Ba1 Cu2 O3 Sr1 [P-1, no. 2] by r2SCANh (remark: doubtful: it includes the strain energy of another functional's geometry) → formation energy referenced to the C2/m phases of Ba2Cu2O3 and Sr2Cu2O3 11.08 meV/atom